Computed values

Q: What does r²SCAN + SOC give for mobile holes (h⁺) in bismuth sulphide (Bi2S3) (R-3m) (remark: The undoped crystal's own electrons and holes change the coefficient by 10 μV/K or more up to 10¹⁹ per cm³ at 600 K and up to 10²⁰ at 900 K, and the second set's often at heavier doping and lower temperature too. Those values, of which some even have their sign reversed, hang on the gap, and on giving electrons and holes the same relaxation time. r2SCAN usually makes a gap too narrow. HSE06 gives these bands a gap of 0.61 eV)?
A: The peak relaxation-time-normalized power factor at 300 K is 25 ×10¹⁰ W/(m K² s), the peak relaxation-time-normalized power factor at 600 K is 57 ×10¹⁰ W/(m K² s) and the peak relaxation-time-normalized power factor at 900 K is 84 ×10¹⁰ W/(m K² s).

Q: What does HSE06 + SOC give for electrons as charge carriers in 2H-stannic sulfide (P-3m1)?
A: The Seebeck coefficient (1e+18 cm⁻³ doping, 300 K) is -566 μV/K, the Seebeck coefficient (1e+19 cm⁻³ doping, 300 K) is -369 μV/K, the Seebeck coefficient (1e+20 cm⁻³ doping, 300 K) is -183 μV/K and the Seebeck coefficient (1e+21 cm⁻³ doping, 300 K) is -51 μV/K.

Q: What does r2SCAN meta-GGA give for MoO3 (Pc)?
A: The refractive index with the optical electric field at polar angle 76° from the z-axis and azimuthal angle 0° from the x-axis is 1.945, the refractive index with the optical electric field at polar angle 14° from the z-axis and azimuthal angle 180° from the x-axis is 2.504 and the index of refraction for b-polarized light is 2.553.
In the lab, MoO3 (Pnma) shows a refractive index of 2.3.

Task: estimate the r²SCAN+U result for Rb2MnU3O11 (R-3c) (at 600 K).
Answer: intragranular κ_lat along the a axis (grain size 100 nm) 1.3 W m⁻¹ K⁻¹, intragranular κ_lat along the b axis (grain size 100 nm) 1.3 W m⁻¹ K⁻¹ and intragrain lattice thermal conductivity along c for a grain size of 100 nm 1.3 W m⁻¹ K⁻¹

Q: What does r2SCAN meta-GGA give for Nb3Au2 (I4/mmm)?
A: The unscreened plasma frequency is 4.3 eV, the Fermi velocity vF (rms) is 0.43 ×10⁶ m/s, the electronic density of states N(EF) for both spin directions is 0.66 per eV per atom, the electron-phonon coupling strength is 0.49, the electron-phonon coupling parameter for transport is 0.48 and the energy below which phonons contribute 50% of the transport coupling constant λtr is 19 meV.

Task: estimate the r²SCAN+U and PBEsol+U result for Bi12MnO20 (C2) (remark: signs depend on the cell's orientation).
Answer: e14 component of the piezoelectric stress tensor -0.13 C m⁻², e16 component of the piezoelectric stress tensor -0.92 C m⁻², e21 component of the piezoelectric stress tensor -1.13 C m⁻², e22 component of the piezoelectric stress tensor -0.75 C m⁻², e23 component of the piezoelectric stress tensor 0.91 C m⁻² and e25 component of the piezoelectric stress tensor 0.18 C m⁻²

Q: What does r2SCAN meta-GGA give for ordered Ba0.5Ca0.5Nb2O6 (P4/mmm) (remark: has imaginary modes; without LO-TO splitting)?
A: The maximum zone-center phonon frequency (no LO-TO splitting) is 932 cm⁻¹.

Task: estimate the r2SCAN meta-GGA result for Ti2S (Pnnm) (at 300 K).
Answer: frequency at 50% cumulative lattice thermal conductivity for 100 nm grains 130 cm⁻¹ and frequency at 90% cumulative lattice thermal conductivity for 100 nm grains 211 cm⁻¹

Task: estimate the r2SCAN meta-GGA result for GaCr3HfSe8 (R3m) (at 300 K).
Answer: third-order anharmonic force in classically sampled thermal configurations as a percent of the harmonic force 17, % of heat-carrying phonon scattering from 4ph processes 4 and percentage of κ_lat carried by phonon coherences 1

Task: estimate the r2SCAN meta-GGA result for LiSbO3 (Pnna).
Answer: convex hull distance ΔE_hull 0.0 meV atom⁻¹, cohesive energy 4.38 eV atom⁻¹, crystal density 5.42 g cm⁻³ and formation energy with SOC -1.845 eV atom⁻¹

Q: What does r2SCAN meta-GGA give for Si(SeO3)2 (P2_1/c)?
A: The root-mean-square displacement of Si along one axis at 298 K is 0.071 Å, the root-mean-square displacement of Se along one axis at 298 K is 0.075 Å and the root-mean-square displacement of O along one axis at 298 K is 0.089 Å.

Q: What does r2SCAN meta-GGA give for Y2SiO4S (Pbcm)?
A: The vibrational free energy at 50 K is 72 meV atom⁻¹, the vibrational free energy at 100 K is 71 meV atom⁻¹, the vibrational free energy at 200 K is 62 meV atom⁻¹, the vibrational free energy at 298 K is 46 meV atom⁻¹, the vibrational free energy at 600 K is -39 meV atom⁻¹ and the vibrational free energy at 1000 K is -205 meV atom⁻¹.

Q: What does HSE06 + SOC give for mobile holes (h⁺) in PdP2O6 (C2/c) (remark: The holes are so heavy that they may hop rather than move in bands, which the calculation assumes)?
A: The Seebeck coefficient (1e+18 cm⁻³ doping, 600 K) is 827 μV/K, the Seebeck coefficient (1e+19 cm⁻³ doping, 600 K) is 628 μV/K, the Seebeck coefficient (1e+20 cm⁻³ doping, 600 K) is 430 μV/K and the Seebeck coefficient (1e+21 cm⁻³ doping, 600 K) is 227 μV/K.

Q: What does r²SCAN and HSE06 give for CaIrF6 (R-3)?
A: The frequency of the highest polar LO mode is 652 cm⁻¹.

Q: What does r²SCAN + SOC give for montroydite (HgO) (Pnma)?
A: The Sa (undoped, 900 K) is -449 μV/K, the intrinsic Sbb(900 K) is 570 μV/K and the thermoelectric power of the undoped crystal parallel to the c axis at 900 K is -736 μV/K.

Q: What does r²SCAN + SOC give for holes in GeIr2Se5 (P2/m) (remark: The undoped crystal's own electrons and holes change the coefficient by 10 μV/K or more up to 10¹⁸ per cm³ at 600 K and up to 10¹⁹ at 900 K, and the second set's often at heavier doping and lower temperature too. Those values, of which some even have their sign reversed, hang on the gap, and on giving electrons and holes the same relaxation time. r2SCAN usually makes a gap too narrow. HSE06 gives these bands a gap of 1.30 eV)?
A: The Seebeck coefficient (1e+18 cm⁻³ doping, 900 K) is -133 μV/K, the Seebeck coefficient (1e+19 cm⁻³ doping, 900 K) is 384 μV/K, the Seebeck coefficient (1e+20 cm⁻³ doping, 900 K) is 382 μV/K and the Seebeck coefficient (1e+21 cm⁻³ doping, 900 K) is 188 μV/K.